Computed values

Calculations on 4H-SiC (P63mc) doped with 7.6×10²⁰ cm⁻³ Ga (1.56% of the C sublattice) (neutral dopant in a periodic supercell, hexagonal site with 4 Si neighbors, undoped r2SCAN lattice parameters, 3m site symmetry, without SOC) with LAK on r²SCAN geometries (remark: not checked against measurements; another form is close in energy, and other methods may prefer it) yield a total spin moment per impurity of 1 μB, a magnetic moment of the gallium atom of 0.26 μB and a contribution of Ga's neighbours to the magnetic moment of 0.17 μB.
Calculations on ZnO:Nb (P6_3mc, N_Nb = 8.8×10²⁰ cm⁻³, substitutional on 2.08% of the Zn sublattice) (periodic array of neutral dopants, at the undoped r2SCAN lattice, site symmetry m, no spin-orbit coupling) with r2SCAN (remark: not checked against measurements; another form is close in energy, and other methods may prefer it) yield a total spin moment per impurity of 1.06 μB, a magnetic moment of the niobium atom of 0.80 μB and a contribution of Nb's neighbours to the magnetic moment of 0.05 μB.
With r2SCAN, we obtain for heavily doped InGaZnO4 (R3m) in which 3.1×10²¹ tantalum atoms per cm³ replace 25% of the indium atoms (Ga and Zn on separate crystal planes, periodically arranged neutral dopants, cell fixed to the undoped r2SCAN one, spin-orbit interaction omitted) (remark: not checked against measurements; its carriers are neither clearly free nor bound) a total spin moment per impurity of 0.95 μB, a magnetic moment of the tantalum atom of 0.68 μB and a contribution of Ta's neighbours to the magnetic moment of -0.02 μB.
Calculations on the P42/mnm phase of SnO2 containing 1.1×10²¹ bismuth atoms per cm³ in place of 4.17% of its tin atoms (without spin-orbit coupling, periodic arrangement of neutral dopant atoms, undoped bulk r2SCAN cell dimensions) with TASK on r²SCAN geometries (remark: not checked against measurements; its carriers are neither clearly free nor bound) yield a total spin moment per impurity of 0.99 μB, a magnetic moment of the bismuth atom of 0.30 μB and a contribution of Bi's neighbours to the magnetic moment of 0.62 μB.
Calculations on hexagonal 2H-WS2 (P63/mmc) with S sites 1% occupied by Cl (3.7×10²⁰ dopants/cm³) (layered bulk, neutral dopants in a periodic supercell, undoped r2SCAN+rVV10 lattice parameters, without SOC) with LAK on r²SCAN+rVV10 geometries (remark: not checked against measurements; its carriers are neither clearly free nor bound) yield a total spin moment per impurity of 0.80 μB, a magnetic moment of the chlorine atom of 0.03 μB and a contribution of Cl's neighbours to the magnetic moment of 0.54 μB.
Calculations on GaN (P63mc) with Zn on 6.25% of the Ga sites (2.7×10²¹ cm⁻³) (periodic array of neutral dopants, at the undoped r2SCAN lattice, no spin-orbit coupling) with TASK on r²SCAN geometries (remark: not checked against measurements) yield a total spin moment per impurity of 0.46 μB, a magnetic moment of the zinc atom of 0.04 μB and a contribution of Zn's neighbours to the magnetic moment of 0.29 μB.
Calculations on Si (Fd-3m) doped with 1.56 at.% substitutional N (7.7×10²⁰ cm⁻³) (regular array of uncharged dopant atoms, r2SCAN-optimized cell of the undoped host, site point group 3m, spin-orbit effects omitted) with LAK on r²SCAN geometries (remark: not checked against measurements; another form is close in energy, and other methods may prefer it) yield a total spin moment per impurity of 1 μB, a magnetic moment of the nitrogen atom of 0.06 μB and a contribution of N's neighbours to the magnetic moment of 0.25 μB.
Calculations on Cd-doped GaN (P63mc, 6.25% of Ga sites substituted, 2.7×10²¹ cm⁻³) (without spin-orbit coupling, periodic arrangement of neutral dopant atoms, undoped bulk r2SCAN cell dimensions) with TASK on r²SCAN geometries (remark: not checked against measurements; its carriers are neither clearly free nor bound) yield a total spin moment per impurity of 1 μB, a magnetic moment of the cadmium atom of 0.08 μB and a contribution of Cd's neighbours to the magnetic moment of 0.72 μB.
With HSE06 on r²SCAN geometries, we obtain for P63mc 4H-SiC with 6.25% Ga occupancy of the C sublattice (3.0×10²¹ cm⁻³) (neutral dopant in a periodic supercell, hexagonal site with 4 Si neighbors, undoped r2SCAN lattice parameters, 3m site symmetry, without SOC) (remark: not checked against measurements; another form is close in energy, and other methods may prefer it) a total spin moment per impurity of 0.78 μB, a magnetic moment of the gallium atom of 0.23 μB and a contribution of Ga's neighbours to the magnetic moment of 0.17 μB.
With r2SCAN, we obtain for Bi-substituted SnO2 (P42/mnm, 2.08% of the Sn sublattice, dopant concentration 5.7×10²⁰ cm⁻³) (without spin-orbit coupling, periodic arrangement of neutral dopant atoms, undoped bulk r2SCAN cell dimensions) (remark: not checked against measurements; its carriers are neither clearly free nor bound) a total spin moment per impurity of 0.93 μB, a magnetic moment of the bismuth atom of 0.24 μB and a contribution of Bi's neighbours to the magnetic moment of 0.53 μB.
Calculations on hexagonal 2H-WSe2 (P63/mmc) with Se sites 1.56% occupied by N (5.0×10²⁰ dopants/cm³) (layered bulk, neutral dopants in a periodic supercell, undoped r2SCAN+rVV10 lattice parameters, without SOC) with r²SCAN on r²SCAN+rVV10 geometries (remark: not checked against measurements; its carriers are neither clearly free nor bound) yield a total spin moment per impurity of 0.74 μB, a magnetic moment of the nitrogen atom of 0.12 μB and a contribution of N's neighbours to the magnetic moment of 0.05 μB.
With LAK on r²SCAN geometries, we obtain for heavily doped InGaZnO4 (R3m) in which 1.4×10²¹ niobium atoms per cm³ replace 11.1% of the indium atoms (crystal with separate Ga and Zn layers, neutral dopants in a periodic supercell, undoped r2SCAN lattice parameters, C_s site symmetry, without SOC) (remark: not checked against measurements; another form is close in energy, and other methods may prefer it) a total spin moment per impurity of 1.01 μB, a magnetic moment of the niobium atom of 0.79 μB and a contribution of Nb's neighbours to the magnetic moment of 0.00 μB.